Crystal & Symmetry & Method & Remark & Formation energy [eV atom⁻¹] \\
\hline
Ga$_{2}$AlSb$_{3}$ & Cmc2$_{1}$ & BEEF-vdW & - & -0.15 \\
WNbSi$_{2}$ & P4mm & GGA-PBEsol & - & -0.39 \\
LaScP$_{2}$ & P4/mmm & PET-MAD-S 1.6 (machine-learned potential) & - & -1.57 \\
BaTa$_{2}$O$_{6}$ & C2/m & vdW-DF2 & - & -3.37 \\
Hf$_{4}$Pd & I4/mmm & revTPSS & doubtful: it includes the strain energy of another functional's geometry & -0.26 \\
SrZrSi$_{2}$O$_{7}$ & Cmcm & GGA-PBEsol & - & -3.08 \\
Sr$_{3}$SeTe$_{2}$ & P$\bar{3}$m1 & GGA-PBEsol & - & -1.83 \\
HfTaRh$_{6}$ & P4/mmm & HSE & - & -0.87 \\
In$_{3}$Al$_{3}$NP$_{5}$ & P3m1 & GGA-PBEsol & - & -0.28 \\
Rh$_{4}$Ni & I4/m & HSE & - & 0.08 \\
BaSrNb4O12 & P2/m & WC & doubtful: it includes the strain energy of another functional's geometry & -3.02 \\
ScTiAuGa & P4mm & r²SCAN & - & -0.57 \\